Computed values

When the gas-phase dissociative ionization e⁻ + SiEt2 → SiEt + C2H5⁺ + 2 e⁻ is calculated with PBE0-D3(BJ)//ωB97X-D3(BJ) (remark: not checked against measurements), the E_th (thermochemical, 0 K) is 11.02 eV.

When the dissociative attachment of a free electron to SeOBr (gas phase, products SeO⁻ and Br) is calculated with B2GP-PLYP-D3(BJ)//ωB97X-D3(BJ) (remark: not checked against measurements), the E_th (thermochemical, 0 K) is 0.37 eV.

We ran CCSD(T)//ωB97X-D3(BJ) on the gas-phase dissociative ionization e⁻ + GaH2(NEt2) → GaH2 + NEt2⁺ (rearranged) + 2 e⁻ (remark: not checked against measurements) and found that its E_th (thermochemical, 0 K) is 8.65 eV.

We ran B2GP-PLYP-D3(BJ)//ωB97X-D3(BJ) on the dissociative attachment of a free electron to AlCl2(NH2) (gas phase, products AlCl(NH2)⁻ and Cl) (remark: not checked against measurements) and found that its E_th (thermochemical, 0 K) is 3.42 eV.

When the SnF2Br⁺ + F + 2e⁻ channel in electron ionization of gaseous SnF3Br is calculated with r2SCAN-D4//ωB97X-D3(BJ) (remark: not checked against measurements), the E_th (thermochemical, 0 K) is 13.86 eV.

When the SiF2⁺ + I + 2e⁻ channel in electron ionization of gaseous SiF2I is calculated with PBE0-D3(BJ)//ωB97X-D3(BJ) (remark: not checked against measurements), the E_th (thermochemical, 0 K) is 12.00 eV.

We ran r2SCAN-D4//ωB97X-D3(BJ) on the gas-phase ion-pair formation e⁻ + Si(NMe2)(OMe) → Si(NMe2)⁺ + OCH3⁻ + e⁻ (remark: not checked against measurements) and found that its E_th (thermochemical, 0 K) is 9.49 eV.

When the loss of Br⁻ from TiBr3 on gas-phase electron attachment to leave neutral TiBr2 is calculated with PBE0-D3(BJ)//ωB97X-D3(BJ) (remark: not checked against measurements), the E_th (thermochemical, 0 K) is 0.50 eV.

We ran B2GP-PLYP-D3(BJ)//ωB97X-D3(BJ) on the gas-phase dissociative ionization e⁻ + ZrMeF2 → ZrF2 + CH3⁺ + 2 e⁻ (remark: not checked against measurements; a ground state's spin is unsure) and found that its E_th (thermochemical, 0 K) is 12.97 eV.

When the gas-phase ion-pair formation e⁻ + SiHFClBr → SiHClBr⁺ + F⁻ + e⁻ is calculated with CCSD(T)//ωB97X-D3(BJ) (remark: not checked against measurements), the E_th (thermochemical, 0 K) is 10.97 eV.

When the gas-phase ion-pair formation e⁻ + MoOCl(OtBu) → MoCl(OtBu)⁺ + O⁻ + e⁻ is calculated with B2GP-PLYP-D3(BJ)//ωB97X-D3(BJ) (remark: not checked against measurements), the E_th (thermochemical, 0 K) is 12.56 eV.

We ran B2GP-PLYP-D3(BJ)//ωB97X-D3(BJ) on the gas-phase ion-pair formation e⁻ + Ru(PhEt)(C4H6) → Ru(PhEt)⁻ + 1,3-C4H6⁺ + e⁻ (PhEt: ethylbenzene, ligand: butadiene) (remark: not checked against measurements) and found that its E_th (thermochemical, 0 K) is 12.28 eV.

We ran CCSD(T)//ωB97X-D3(BJ) on the gas-phase dissociative electron attachment e⁻ + GaH(OMe)2 → Ga(OMe)2⁻ + H (remark: not checked against measurements) and found that its E_th (thermochemical, 0 K) is 1.22 eV.

We ran r2SCAN-D4//ωB97X-D3(BJ) on the gas-phase dissociative electron attachment e⁻ + SnF4(C2H4) → SnF4⁻ + C2H4 (remark: not checked against measurements) and found that its E_th (thermochemical, 0 K) is -2.13 eV.

We ran B2GP-PLYP-D3(BJ)//ωB97X-D3(BJ) on the gas-phase dissociative ionization e⁻ + NHMe → NMe + H⁺ + 2 e⁻ (parent molecule: methylaminyl radical) (remark: not checked against measurements) and found that its E_th (thermochemical, 0 K) is 17.09 eV.

We ran ωB97M-V//ωB97X-D3(BJ) on the gas-phase dissociative electron attachment e⁻ + SiMe3(NiPr2) → SiMe3⁻ + NiPr2 (remark: not checked against measurements) and found that its E_th (thermochemical, 0 K) is 3.11 eV.

We ran PBE0-D3(BJ)//ωB97X-D3(BJ) on the gas-phase dissociative electron attachment e⁻ + HfMeCl3 → HfMeCl2 + Cl⁻ (remark: not checked against measurements) and found that its E_th (thermochemical, 0 K) is 1.84 eV.

We ran ωB97M-V//ωB97X-D3(BJ) on the gas-phase dissociative ionization e⁻ + Ta(SiMe3)F4 → TaF4 + SiMe3⁺ + 2 e⁻ (remark: not checked against measurements) and found that its E_th (thermochemical, 0 K) is 8.61 eV.

When the gas-phase EI fragmentation pathway SiHCl3 + e⁻ → SiHCl2 + Cl⁺ + 2e⁻ is calculated with CCSD(T)//ωB97X-D3(BJ) (remark: not checked against measurements), the E_th (thermochemical, 0 K) is 17.63 eV.

We ran PBE0-D3(BJ)//ωB97X-D3(BJ) on the gas-phase dissociative electron attachment e⁻ + SeH(OiPr) → SeH⁻ + OiPr (remark: not checked against measurements) and found that its E_th (thermochemical, 0 K) is 0.02 eV.

We ran ωB97M-V//ωB97X-D3(BJ) on the gas-phase dissociative electron attachment e⁻ + W(NtBu)2(NMe2) → W(NtBu)2 + NMe2⁻ (remark: not checked against measurements; spin-contaminated) and found that its E_th (thermochemical, 0 K) is 3.45 eV.

When the dissociative attachment of a free electron to WH2Cl2 (gas phase, products WH2Cl⁻ and Cl) is calculated with CCSD(T)//ωB97X-D3(BJ) (remark: not checked against measurements), the E_th (thermochemical, 0 K) is 2.80 eV.

We ran PBE0-D3(BJ)//ωB97X-D3(BJ) on the gas-phase dissociative electron attachment e⁻ + InH2(NHMe) → InH(NHMe) + H⁻ (remark: not checked against measurements) and found that its E_th (thermochemical, 0 K) is 2.35 eV.

When the gas-phase dissociative electron attachment e⁻ + In(SH)2 → In(SH) + SH⁻ is calculated with ωB97M-V//ωB97X-D3(BJ) (remark: not checked against measurements), the E_th (thermochemical, 0 K) is -0.86 eV.